DFT results

Experiment gives Si0.5Ge0.5 (alloy, amorphous) an optical gap of 1.43 eV (film, hydrogenated a-Si,Ge:H, about 50 at.% Ge, magnetron sputtered, Tauc plot).
Q: What does HSEsol give for tetragonal ordered Si0.5Ge0.5 in P4322, #95?
A: The theoretical band gap is 0.9 eV.

Task: estimate the HSE06+D3(BJ) result for trigonal AsP3 in P-3m1, #164 (remark: doubtful: it relaxed to a cell whose proportions differ from the given one's by over 8%).
Answer: theoretical band gap 0.0 eV

Task: estimate the r2SCAN+SOC result for TiCo2Ge in Fm-3m.
Answer: theoretical band gap 0.0 eV

In experiments on unstrained SnS (herzenbergite, Pnma), the band gap is 1.1 eV (indirect).
Task: estimate the DD-RSH-CAM result for alpha-tin monosulfide in Pnma, #62 (biaxially strained by +2% in the (100) plane) (remark: doubtful: the result may owe much to the strain of another method's geometry).
Answer: theoretical band gap 1.6 eV